Calculated properties

We ran r2SCAN+rVV10 on the band of the C-H stretch of CH3 bonded to C (the lower in wavenumber of 2 such; one mode per cell) at the reacting site before the step Et* → CH2=CH2* + H* (earlier: Et is adsorbed alone) on clean (110) surface of molybdenum (A_cell = 1.1 nm²) and found that its mean bond length ⟨r⟩ of the stretching bonds is 1.155 Å and its longitudinal Cartesian force constant between the bonded atoms is 15.9 eV/Å².
We ran r²SCAN on an As_i center in 4H-carborundum (P6_3mc) (4H, q = +5) and found that its shortest As–C interatomic distance is 1.90 Å, its As–C stretching force constant for the nearest C atom is 12.2 eV/Å², its d(As–C) for the 2nd–4th nearest C atoms is 1.92 Å and its As–C stretching force constant for the 2nd to 4th nearest C atoms is 10.9 eV/Å².
When a Hf atom (in C9H16HfN2; bonded to 2 N and 6 C, and to 2 O of the surface) of the adsorbed product of the step O-Hf(C5H5)(NMe2)2* + O → O-Hf(C5H5)(NMe2)(NMeCH2)* + OH (earlier: HfCp(NMe2)3 binds at O-H and loses NMe2 as HNMe2) on hydroxylated m-HfO2(-111) with terminal and bridging OH coverages of 2.3 and 2.3 nm⁻² (at a coverage of 0.76/nm²) is calculated with r2SCAN on r2SCAN+rVV10 geometries (remark: the product may have lower forms), the initial-state Bader charge of Hf (no core hole) is 2.33 e, the Bader charge on Hf in the core-hole state, including the charge of the hole is 2.28 e, the ground-state spin moment localized on Hf is 0.10 Bohr magnetons, the site-resolved Hf spin moment after core-hole creation is 0.25 Bohr magnetons and the core-hole-induced increase in the adsorbate's Bader electron count (overestimates CT) is 0.35.
We ran r2SCAN+rVV10//rev-vdW-DF2 on the reaction Ti(N(CH3)2)2Cl2* + SiCl3* → Ti(N(CH3)2)2Cl* + SiCl4* on Si-terminated C49-TiSi2(021) (axes a < c < b) (remark: the same calculation in rev-vdW-DF2 missed its lab check; further bonds break past the saddle) and found that its transition-state energy relative to the separately adsorbed reactants is 1.48 eV.
We ran r2SCAN+rVV10 on the reaction O-SnCl3* + H2O → O-SnCl2(OH)* + HCl (co-reactant's ligand exchange; following O-H* + SnCl4 → O-SnCl3* + HCl; the grafted Sn is bonded to one O of the surface) on SiO2(101) (α-cristobalite, 4.9 single silanols/nm²) (lateral cell size 1.63 nm²) and found that its saddle-point distance R(Sn···O) of the bond formed in the reaction is 1.97 Å, its saddle-point distance R(H···O) of the bond formed in the reaction is 1.00 Å, its saddle-point distance R(H···Cl) of the bond formed in the reaction is 1.38 Å, its interatomic O-H distance at the TS for the shorter of two bonds that break is 1.49 Å, its transition-state O-H bond length, longer of the two bonds broken is 1.61 Å and its TS bond length of the scissile Sn-Cl bond is 3.39 Å.
When the gas-phase ligand exchange MoH2(EtCp)2 + Zn(C2H5)2 → MoH(C2H5)(EtCp)2 + ZnH(C2H5) is calculated with transition-state theory with Eckart tunneling on ωB97M-V//ωB97X-D3(BJ) (remark: not checked against measurements), the log10(k∞/k_coll) at 100 °C is -33.4, the log10(k∞/k_coll) at 200 °C is -27.8, the log10(k∞/k_coll) at 300 °C is -24.2 and the log10(k∞/k_coll) at 400 °C is -21.6.
When the RuCl4* → RuCl3* + Cl* step on CsCl-type RuSi(110) with Ru/Si termination and a CH3 precoverage of 7.2 nm⁻² (lateral cell area: 0.97 nm²) is calculated with r2SCAN+rVV10//rev-vdW-DF2 (remark: the same calculation in rev-vdW-DF2 missed its lab check on clean surfaces' barriers; the saddle has no imaginary mode on a rigid slab; the surface itself rearranges; the layer rearranges into a higher form than its reference, and a lower one may exist; may be bound too weakly, as this method favours another spin), the energy of the activated complex relative to the reactant in the gas phase is -1.45 eV and the change in transition-state energy from the clean surface, with both energies relative to the gas is 2.81 eV.
When Ga-doped antipolar orthorhombic Pbca ZrO2 with 6.25% Ga on the cation sites and 1.56% charge-compensating O vacancies on the O sites (in-plane lattice fixed to the polar phase's (111) plane at +3% biaxial strain, most stable orientation of this phase, one Zr30Ga2O63 special quasirandom structure) is calculated with PBEsol (remark: not checked against measurements), the calculated band-gap energy (counting any defect levels) is 3.58 eV.